Simulation summary

ωB97M-V/SMD//B3LYP-D4 predicts that the aqueous-phase oxidation of In(OH)2(H2O)-PH2 (a model cluster for InP) with Cl2 at the In-P bond (with 3 extra water molecules treated explicitly, 1 mol L⁻¹ etchant, oxidation via a multistep mechanism) (remark: this method missed its lab check; no saddle was found, so a constrained structure stands in for it; includes the metal's uptake of water; the metal may hold too few waters) has a Gibbs energy of the first transition state relative to the separated reactants (P-Cl forms and Cl-Cl breaks, 25 °C) of -3.3 kJ/mol.
LC-ωPBE-D3(BJ)/SMD//B3LYP-D4 predicts that the aqueous cleavage of the Si-N bond of SiF3-NHBH2 (a cluster model of SiBN) by water (3 further explicit waters, in pure water, associative path) (remark: this method missed its lab check; no saddle was found, so a constrained structure stands in for it; in ωB97M-V/SMD it lies below a neighboring minimum, so is no barrier from that side) has a Gibbs energy of the first transition state relative to the separated reactants (Si-O forms, 25 °C) of 22.7 kJ/mol.